Simulation summary

When the (100) facet of Co2Pt3Ni4 (No. 12) (slab thickness = 10.4 Å) is calculated with DFT-r2SCAN, the work function is 4.56 eV.